First-principles data

[PBE0-D3(BJ)] gas-phase reaction [ZnH(vinyl)]2 → 2 ZnH(vinyl) (remark: not checked against measurements): ΔH_diss at 298 K = 40.7 kJ/mol, reaction entropy change at 298 K, 1 bar = 149 J/(mol K)
[ωB97M-V//PBE0-D3(BJ)] gas-phase reaction [InCl2(NEt2)]2 → 2 InCl2(NEt2) (remark: not checked against measurements): ΔH_diss at 298 K = 258.7 kJ/mol, reaction Gibbs free energy at 298 K and 1 bar = 184 kJ/mol, reaction Gibbs free energy at 500 K and 1 bar = 134 kJ/mol, reaction Gibbs free energy at 700 K and 1 bar = 86 kJ/mol
[PBE0-D3(BJ)] gas-phase reaction [TiH4]2 → 2 TiH4 (remark: not checked against measurements): ΔH_diss at 298 K = 193.4 kJ/mol, reaction entropy change at 298 K, 1 bar = 130 J/(mol K)
[ωB97M-V//PBE0-D3(BJ)] the gas-phase reaction [Pb(OMe)2]2 → 2 Pb(OMe)2 (remark: not checked against measurements): ΔH_diss at 298 K = 178.5 kJ/mol, reaction Gibbs free energy at 298 K and 1 bar = 120 kJ/mol, reaction Gibbs free energy at 500 K and 1 bar = 79 kJ/mol, reaction Gibbs free energy at 700 K and 1 bar = 38 kJ/mol
[PBE0-D3(BJ)] the gas-phase reaction [BMe2(NMe2)]2 → 2 BMe2(NMe2) (remark: not checked against measurements): ΔH_diss at 298 K = 42.9 kJ/mol, reaction entropy change at 298 K, 1 bar = 267 J/(mol K)
[CCSD(T)//PBE0-D3(BJ)] gas-phase reaction [Ge(OEt)2]2 → 2 Ge(OEt)2 (remark: not checked against measurements): ΔH_diss at 298 K = 107.8 kJ/mol
[PBE0-D3(BJ)] gas-phase reaction [Sn(OiPr)2]2 → 2 Sn(OiPr)2 (remark: not checked against measurements): ΔH_diss at 298 K = 163.1 kJ/mol, reaction entropy change at 298 K, 1 bar = 235 J/(mol K)
[PBE0-D3(BJ)] gas-phase reaction [GaMe2(NMe2)]2 → 2 GaMe2(NMe2) (remark: not checked against measurements): ΔH_diss at 298 K = 180.8 kJ/mol, reaction entropy change at 298 K, 1 bar = 222 J/(mol K)
[ωB97M-V//PBE0-D3(BJ)] the gas-phase reaction Ta2(CH3O)10 → 2 Ta(CH3O)5 (remark: not checked against measurements): heat of dissociation at 298 K = 163.6 kJ/mol
[CCSD(T)//PBE0-D3(BJ)] gas-phase reaction [Zr(OH)4]2 → 2 Zr(OH)4 (remark: not checked against measurements): ΔH_diss at 298 K = 147.1 kJ/mol
[RPBE//PBE0-D3(BJ)] gas-phase reaction Cu2I2 → 2 CuI (remark: not checked against measurements): heat of dissociation at 298 K = 184.3 kJ/mol
[r2SCAN-D4//PBE0-D3(BJ)] gas-phase reaction [BCl2(OtBu)]2 → 2 BCl2(OtBu) (remark: not checked against measurements): ΔH_diss at 298 K = 36.4 kJ/mol
[ωB97M-V//PBE0-D3(BJ)] gas-phase reaction [In(OMe)3]2 → 2 In(OMe)3 (remark: not checked against measurements): ΔH_diss at 298 K = 230.1 kJ/mol, reaction Gibbs free energy at 298 K and 1 bar = 173 kJ/mol, reaction Gibbs free energy at 500 K and 1 bar = 133 kJ/mol, reaction Gibbs free energy at 700 K and 1 bar = 96 kJ/mol
[ωB97M-V//PBE0-D3(BJ)] gas-phase reaction [LiMe]2 → 2 LiMe: ΔH_diss at 298 K = 180.0 kJ/mol, reaction Gibbs free energy at 298 K and 1 bar = 142 kJ/mol, reaction Gibbs free energy at 500 K and 1 bar = 114 kJ/mol, reaction Gibbs free energy at 700 K and 1 bar = 87 kJ/mol
[PBE0-D3(BJ)] gas-phase reaction [SnCl4]2 → 2 SnCl4 (remark: the dimer is a loose pair): ΔH_diss at 298 K = 14.7 kJ/mol, reaction entropy change at 298 K, 1 bar = 134 J/(mol K)
[r2SCAN-D4//PBE0-D3(BJ)] gas-phase reaction [CoBr2]2 → 2 CoBr2 (remark: not checked against measurements; a ground state's spin is unsure): ΔH_diss at 298 K = 124.7 kJ/mol